amorphous InGaZnO4 of low density (4.75 g/cm³), O atom (bonded to 2 Ga and 1 Zn at 1.81 to 1.98 Å), defect-free, quenched sample 3; HSE06 on r2SCAN geometries (remark: such values missed their lab check; a learned potential made the glass); ¹⁷O C_Q 5.77 MHz